Computed values

Si1 Sn1 Zr3 [Cmmm, #65] by MACE-MPA-0 (machine-learned potential) => V/N 21 Å3/atom
Mo1 Re2 S4 Te4 W1 [Cm, #8] by HSE06+D3(BJ) => formation enthalpy -0.5 eV per atom
Pt1 Ta1(101) slab [P4/mmm, #123], 18.4 Å thin film by HSE06 => WF 4.9 eV
Ta5MoN6 [P-6] by HISS => mean density of states in a window of roughly ±0.4 eV centred on E<sub>F</sub> 0.196 states/eV per atom
Cd1 S1 Se4 Zn4(100) slab [I-4m2, #119], 8.0 Å thin film by HSE12 => calculated E<sub>gap</sub> 2.9 eV
Mg2CdHgSe4 [Cm] by N12 => electron effective mass 0.12 m_e
CaZnAl, (100) film, about 9 Å thick (on the ordered crystal's own axes), with In for the outermost Al by HSE06 => calculated E<sub>gap</sub> 0.0 eV
Al1 Mn3 Nb2(10-10) slab [P6<sub>3</sub>/mmc, #194], 8.3 Å thin film by HSE06 => total magnetic moment per atom 1.2 μ_B/atom